First-principles data

formula, symmetry, system, theory, remark, result
Ti4WCu3, "P4/mmm, No. 123", -, OFR2, -, theoretical E_g 0.00 eV
Sc2GaAlN4, P2/m, -, TM, doubtful, electron effective mass 0.42 m0
RaPbSeO6, "P312, No. 149", cell parameters taken from RaPbTeO6, r2SCAN, -, theoretical lowest direct bandgap 1.496 eV
Mg2PbS3, "P-3m1, No. 164", +1% (0001) biaxial strain, PBEsol, -, "lowest optical phonon frequency at Γ (imaginary shown as negative) 71.22 cm-1; isotropic average of the lattice thermal conductivity tensor at 300 K 2.273 W/(m·K); κ_L (⊥ c, 300 K) 2.365 W/(m·K); c-axis lattice thermal conductivity at 300 K 2.090 W/(m·K); κ_l,avg (300 K, no isotope scattering) 2.288 W/(m·K)"
VNb2, "I4/mmm, No. 139", -, HSE06, without LO-TO splitting, highest-frequency Γ mode without LO–TO splitting 204 cm-1
Fe2AlGa3, "C2, No. 5", -, r2SCAN, -, maximum phonon frequency at Γ (simulation cell) 352.5 cm-1; max. atomic spin moment m_s 2.087 Bohr magnetons
InAl2P2As, Cm, -, TASK, -, theoretical lowest direct bandgap 2.619 eV
KTlGeCl6, F-43m, on the lattice of CsKGeCl6, LDA+SOC, without LO-TO splitting, highest-frequency Γ mode without LO–TO splitting 305 cm-1
LaAuGa2, "R-3m, No. 166", -3% (0001) biaxial strain, HSE06, -, DOS within ~0.2 eV of E_F 0.392 states/eV per atom; average Fermi velocity 7.093 10⁵ m/s; strain energy 25.13 meV/atom; mean in-plane stress (negative in compression) -6.176 GPa
Pt4GeSi, P4mm, -, r²SCAN+rVV10, -, DOS within ~0.2 eV of E_F 0.201 states/eV per atom
CaPr2S3, "P-3m1, No. 164", -, PET-OMat-S (machine-learned potential), -, lowest optical phonon frequency at Γ (imaginary shown as negative) 92.43 cm-1
Be2CdHgSe4, "I-4, No. 82", -, TASK, -, theoretical E_g 2.25 eV
MgHgZn2S4, "P3m1, No. 156", -, r2SCAN, -, electron effective mass 0.19 m0
LiAlS2, I-42d, -, rVV10, -, volume per atom 19.9 Å3/atom
TiZrMoIr, "F-43m, No. 216", -, PBEsol, -, ΔE_f -0.54 eV/atom
CaFeOTe, "P21/m, No. 11", cell parameters taken from CaFeOSe, r2SCAN, -, theoretical E_g 1.41 eV